We ran PBEsol on the CdPbSSe (11-20) surface [R3m, No. 160] (film thickness 6.1 Å) and found that its avg. NN distance r_NN is 2.600 Å, its film thickness t from the outermost nuclear positions is 4.863 Å and its shortest interatomic contact is 2.486 Å. We ran PBEsol on the wurtzite zinc telluride (10-10) surface (film thickness 11.1 Å) and found that its avg. NN distance r_NN is 2.584 Å, its film thickness t from the outermost nuclear positions is 9.149 Å and its shortest interatomic contact is 2.520 Å.